DFT results

Compound  Space group  Case  Functional  Remark  γ_surf [J/m^2]
MnFe2PdNi2(110) surface  #123  7.4 Å thick  HSE06  doubtful: it includes the strain energy of another functional's geometry  1.7
BaBi2O6  Fddd  (010) surface, 4.0 Å film  HSE06  -  0.6
LaNiCuAl2(100) surface  #129  4.2 Å thick  rMS-RPBEl  doubtful: it includes the strain energy of another functional's geometry  1.2
SrPdZnGa2(100) surface  #119  8.7 Å thick  r2SCAN  -  1.0
KBiO2(100) surface  #15  12.8 Å thick  HSE06  -  0.4
Sc2S2Se(100) surface  #71  3.7 Å thick  PBEsol  -  0.8
Fe4Co(0001) surface  #164  19.2 Å thick  MEAM (force field)  -  2.1
MnRh2Al3(101) surface  #123  11.2 Å thick  r2SCAN  doubtful  2.3
TlFeBr3(010) surface  #62  3.8 Å thick  HSE06  doubtful: it includes the strain energy of another functional's geometry  0.0
TaNi2Al3(110) surface  #123  4.0 Å thick  WC  doubtful: it includes the strain energy of another functional's geometry  2.1
SrAl2H2  P-3m1  (11-20) surface, 13.5 Å film  PET-MAD-S 1.6 (machine-learned potential)  -  1.0
HfPt8(100) surface  #139  12.6 Å thick  r2SCAN  -  2.3
ordered AlP0.75As0.25(11-20) surface  #156  9.7 Å thick  r2SCAN  -  0.9
Mg4Ag3Sn(11-20) surface  #166  4.7 Å thick  PBEsol  -  0.8
BaYPt2P2  P-3m1  (11-20) surface, 6.2 Å film  r2SCAN+D3(BJ)-ATM+SOC  -  1.3
Ni2CuAl(110) surface  #47  6.2 Å thick  PBEsol  -  1.9